r2SCAN gives a defect pair of an Al-for-Si substitution and a B-for-Si substitution in 4H-SiC in P63mc (4H polytype, charge 0, on the Si site with 4 C at 1.88 to 1.89 Å and the Si site with 4 C at 1.89 to 1.90 Å) a Bader charge of one C atom 3.3 Å from the defect center of -2.77 e, a mean Bader charge per atom for 2 Si atoms lying 3.9 Å from the defect center of 2.70 e, a Bader charge of one Si atom 4.4 Å from the defect center of 2.73 e and a mean Bader charge per atom for 2 C atoms lying 4.5 Å from the defect center of -2.66 e.
r²SCAN on r²SCAN+rVV10 geometries predicts that a C atom (bonded to 3 H and Si; one of 2 alike) of intact adsorbed SiMe2(NMe2)2 on adsorbate-free hexagonal La2O3(0001) (coverage 0.83 per nm²) has a ground-state q_Bader(C) of -0.66 e.